First-principles data

Within r2SCAN meta-GGA, InScY$_6$N$_8$ (C2/m) (+3% uniaxial deformation along [100]) is found to have an effective mass of electrons of 0.29 m_0.
Within DFT (PBEsol), monoclinic In2GaAlO6 (Cm) (remark: doubtful: the differences between the cells may be largely numerical noise or rounding) is found to have an effective mass of electrons of 0.25 m_0.